First-principles data

## Ac$_{2}$SiI$_{2}$ (space group R$\bar{3}$m, No. 166), at 300 K
r²SCAN+rVV10 results
phonon frequency below which 50% of the heat is carried: 35 1/cm
phonon frequency below which 90% of the heat is carried: 89 1/cm

## PrRu2Ge2 (space group I4/mmm, No. 139)
r²SCAN results
room-temperature resistivity: 17 micro-ohm cm

## AlAgSiS$_{4}$ (space group I$\bar{4}$, No. 82)
r²SCAN results
vibrational free energy at 50 K: 48 meV/atom
vibrational free energy at 100 K: 45 meV/atom
vibrational free energy at 200 K: 30 meV/atom
vibrational free energy at 298 K: 5 meV/atom
vibrational free energy at 600 K: -108 meV/atom
vibrational free energy at 1000 K: -316 meV/atom

## CuZr$_{2}$Sb$_{3}$ (space group P$\bar{4}$m2, No. 115)
PBEsol+SOC results
temperature coefficient of resistivity at 300 K: 0.35 % per K
ρ(77 K): 8.2 micro-ohm cm
300 K resistivity of a 8 nm line along the most conductive of the three axes: 55 micro-ohm cm
current-weighted electron mean free path at 300 K: 4.9 nm
Drude relaxation time at 300 K: 9.1 fs
electron thermal conductivity k$_{e}$ at 300 K (WF law): 16 W/m·K

## Ga2SiO4F2 (space group Pnma)
r²SCAN results
frequency of the strongest IR mode: 845 1/cm
highest infrared intensity among the vibrational modes: 996 km/mol
total IR intensity: 5542 km/mol
highest polar longitudinal optical phonon frequency: 999 1/cm

## CoV5O12 (space group P1)
r²SCAN+U and HSE06 results
highest polar longitudinal optical phonon frequency: 963 1/cm

## HgZn3Te4 (space group Pmn21)
r²SCAN+rVV10 results
per-axis rms displacement of Hg atoms from equilibrium at 298 K: 0.157 angstrom
per-axis rms displacement of Zn atoms from equilibrium at 298 K: 0.130 angstrom
per-axis rms displacement of Te atoms from equilibrium at 298 K: 0.114 angstrom

## PtCa$_{6}$O$_{8}$ (space group Fm$\bar{3}$m, No. 225)
r²SCAN results
energy above the convex hull: 0.0 meV/atom
cohesive energy: 5.48 eV per atom
volumetric mass density: 4.44 g/cm^3
formation enthalpy with spin-orbit coupling: -2.763 eV per atom